{"compound": "In4PSb3", "space_group": "R3m", "method": "DFT-LDA", "remark": "doubtful: it includes the strain energy of another functional's geometry", "ΔEf [eV/atom]": -0.1}